Simulation summary

We ran DFT (r2SCAN) on Cs2ZnO2 (Ibam, #72) and found that its cell volume per atom is 22.7 Å³/atom. When C40 CrSi2 (P6222, #180) is calculated with r2SCAN+SOC, the calculated min. direct gap is 0.787 eV. Measurements on CrSi2 (P6222) find a smallest direct gap of 0.67 eV (optical absorption).